Simulation summary

Sc6GeAs2Te3 (C2/m) by r2SCAN → Sc 3d orbital occupancy per atom 1.8, Sc 3d-band center vs. E_F (occupied states) -2.81 eV, Ge 4s orbital occupancy per atom 1.5, Ge 4s-band center vs. E_F (occupied states) -8.68 eV, Ge 4p orbital occupancy per atom 3.5, Ge 4p-band center vs. E_F (occupied states) -2.17 eV
Ir4LaSi2 (P42/mnm) by r2SCAN → Si 3p orbital occupancy per atom 2.8, Si 3p-band center vs. E_F (occupied states) -4.57 eV
K2NaIrF6 (Fm-3m) by r2SCAN → K 3p orbital occupancy per atom 6.0, potassium 3p band centre (filled states only, valence band top at zero) -13.15 eV, Ir 5d orbital occupancy per atom 7.0, iridium 5d band centre (filled states only, valence band top at zero) -1.88 eV, F 2p orbital occupancy per atom 5.7, fluorine 2p band centre (filled states only, valence band top at zero) -4.97 eV
Sn3RuLa5 (P63/mcm) by r2SCAN → Sn 5s orbital occupancy per atom 1.4, Sn 5s-band center vs. E_F (occupied states) -6.75 eV, Sn 5p orbital occupancy per atom 3.0, Sn 5p-band center vs. E_F (occupied states) -1.39 eV
Ag4I2BrCl (I-42m) by r²SCAN+rVV10 → Cl 3p orbital occupancy per atom 5.6, chlorine 3p band centre (filled states only, valence band top at zero) -3.28 eV
Sc2Ir2GaAl3 (Cm) by r2SCAN → Sc 3d orbital occupancy per atom 1.7, Sc 3d-band center vs. E_F (occupied states) -2.23 eV, Ir 5d orbital occupancy per atom 8.2, Ir 5d-band center vs. E_F (occupied states) -3.04 eV, Ga 4s orbital occupancy per atom 1.1, Ga 4s-band center vs. E_F (occupied states) -6.94 eV
Ce2RbBr8 (P-1) by r²SCAN+U → Rb 4p orbital occupancy per atom 6.0, Rb 4p-band center vs. E_F (occupied states) -9.97 eV, Ce 5d orbital occupancy per atom 1.9, Ce 4f orbital occupancy per atom 1.0, Ce 4f-band center vs. E_F (occupied states) -0.67 eV, Br 4p orbital occupancy per atom 5.3
ZnPdHo (P-62m) by r2SCAN → Ho 5d orbital occupancy per atom 2.3, Ho 5d-band center vs. E_F (occupied states) -2.47 eV, Pd 4d orbital occupancy per atom 9.4, Pd 4d-band center vs. E_F (occupied states) -3.62 eV, Zn 3d orbital occupancy per atom 10, Zn 3d-band center vs. E_F (occupied states) -7.31 eV
Zn2PCl (I-42d) by r2SCAN → Zn 3d orbital occupancy per atom 10, zinc 3d band centre (filled states only, valence band top at zero) -6.20 eV, P 3p orbital occupancy per atom 4.7, phosphorus 3p band centre (filled states only, valence band top at zero) -1.60 eV, Cl 3p orbital occupancy per atom 5.7, chlorine 3p band centre (filled states only, valence band top at zero) -3.87 eV
SnHgYb (P63mc) by r2SCAN → Yb 5d orbital occupancy per atom 2.0, Yb 5d-band center vs. E_F (occupied states) -3.99 eV, Yb 4f orbital occupancy per atom 13.8, Yb 4f-band center vs. E_F (occupied states) -0.40 eV, Hg 5d orbital occupancy per atom 9.8, Hg 5d-band center vs. E_F (occupied states) -8.32 eV
Be2RaN2 (I4/mcm) by r2SCAN → N 2p orbital occupancy per atom 4.5, nitrogen 2p band centre (filled states only, valence band top at zero) -1.93 eV
U3Rb4Si4O17 (C2/m) by r²SCAN+U → Si 3p orbital occupancy per atom 0.9, silicon 3p band centre (filled states only, valence band top at zero) -6.27 eV, O 2p orbital occupancy per atom 4.9, oxygen 2p band centre (filled states only, valence band top at zero) -4.56 eV
Cs2MnC2O6 (R-3m) by r²SCAN+U → O 2p orbital occupancy per atom 4.9, oxygen 2p band centre (filled states only, valence band top at zero) -3.31 eV
MnSc2Si2 (P4/mbm) by r2SCAN → Sc 3d orbital occupancy per atom 2.0, Sc 3d-band center vs. E_F (occupied states) -1.96 eV, Mn 3d orbital occupancy per atom 5.6, Mn 3d-band center vs. E_F (occupied states) -2.85 eV, Si 3p orbital occupancy per atom 3.3, Si 3p-band center vs. E_F (occupied states) -3.07 eV
Ba2Zn2ClF7 (P21/m) by r2SCAN → Ba 5p orbital occupancy per atom 6.0, barium 5p band centre (filled states only, valence band top at zero) -9.59 eV, Zn 3d orbital occupancy per atom 10, zinc 3d band centre (filled states only, valence band top at zero) -3.27 eV, Cl 3p orbital occupancy per atom 5.7, chlorine 3p band centre (filled states only, valence band top at zero) -1.15 eV
Rh4La2Sb3Te (P-4m2) by r2SCAN → Sb 5s orbital occupancy per atom 1.5, Sb 5s-band center vs. E_F (occupied states) -10.17 eV, Sb 5p orbital occupancy per atom 3.3, Sb 5p-band center vs. E_F (occupied states) -3.74 eV, Te 5s orbital occupancy per atom 1.7, Te 5s-band center vs. E_F (occupied states) -12.90 eV
Na2SiO2(OH)2·5H2O (P21) by r²SCAN+rVV10 → H 1s orbital occupancy per atom 0.4, hydrogen 1s band centre (filled states only, valence band top at zero) -6.23 eV, Si 3p orbital occupancy per atom 0.9, silicon 3p band centre (filled states only, valence band top at zero) -3.84 eV, O 2p orbital occupancy per atom 5.1, oxygen 2p band centre (filled states only, valence band top at zero) -2.75 eV
SnPdRh2 (I4/mmm) by r2SCAN → Rh 4d orbital occupancy per atom 8.4, Rh 4d-band center vs. E_F (occupied states) -2.27 eV, Pd 4d orbital occupancy per atom 9.2, Pd 4d-band center vs. E_F (occupied states) -3.03 eV, Sn 5s orbital occupancy per atom 1.3, Sn 5s-band center vs. E_F (occupied states) -8.24 eV
RaGa2SiSe6 (P1) by r²SCAN+rVV10 → Ga 4s orbital occupancy per atom 1.0, gallium 4s band centre (filled states only, valence band top at zero) -6.96 eV, Ga 4p orbital occupancy per atom 1.8, Si 3p orbital occupancy per atom 2.3, Se 4p orbital occupancy per atom 4.6, selenium 4p band centre (filled states only, valence band top at zero) -2.07 eV
AuFeLa2N (P4/mmm) by r2SCAN → Au 5d orbital occupancy per atom 9.5, Au 5d-band center vs. E_F (occupied states) -4.90 eV, N 2p orbital occupancy per atom 4.1, N 2p-band center vs. E_F (occupied states) -4.27 eV
WTa (Cmmm) by r2SCAN → Ta 5d orbital occupancy per atom 4.0, Ta 5d-band center vs. E_F (occupied states) -2.05 eV, W 5d orbital occupancy per atom 5.0, W 5d-band center vs. E_F (occupied states) -2.22 eV
Ga5In (Cmmm) by r2SCAN → In 5s orbital occupancy per atom 1.1, In 5s-band center vs. E_F (occupied states) -4.70 eV, In 5p orbital occupancy per atom 1.7, In 5p-band center vs. E_F (occupied states) -4.40 eV, Ga 4s orbital occupancy per atom 1.3, Ga 4s-band center vs. E_F (occupied states) -5.10 eV
BaMnO2Se (Cmcm) by r2SCAN → Se 4p orbital occupancy per atom 4.9, selenium 4p band centre (filled states only, valence band top at zero) -1.37 eV
C16H12O5 (P-1) by r²SCAN+rVV10 → C 2p orbital occupancy per atom 2.7, carbon 2p band centre (filled states only, valence band top at zero) -5.15 eV, H 1s orbital occupancy per atom 0.7, hydrogen 1s band centre (filled states only, valence band top at zero) -5.60 eV, O 2p orbital occupancy per atom 4.5, oxygen 2p band centre (filled states only, valence band top at zero) -3.95 eV